Zr3S (110) (I-4), 15.2 Å film by DFT (PBEsol) => WF 3.3 eV
AlGa3Te10 (P1) by r2SCAN+D3(BJ) => mean atomic volume 32 A^3/atom
Ta2WMo2 (Fmm2), (010) surface, 6.8 Å film by r2SCAN+SOC => WF 4.8 eV
Sc3Ga (P63/mmc) by hybrid DFT (HSE06) => calculated bandgap energy 0.0 eV
HfZrNb2N4 (C2/m) by r2SCAN+D3(BJ)+SOC (remark: doubtful: it includes the strain energy of another functional's geometry) => formation energy per atom -1.6 eV per atom
1T-HfSe2 (P-3m1) by r2SCAN+D3(BJ) => me* 0.49 m0
orthorhombic LaTaO4, Cu-on-Ta substitution (Cu_Ta), 1 in 4 by GW (G0W0 from r2SCAN) => calculated largest Eg near the Fermi energy 3.037 eV, calculated HOMO-LUMO gap 1.288 eV
hilgardite-1A (Ca2H2B5O10Cl) (P1), neutral vacancy on the O sublattice (V_O) (site 5 of 10), 40-atom cell, from the pure elements by SevenNet-l3i5 (machine-learned potential) => E_form 6.1 eV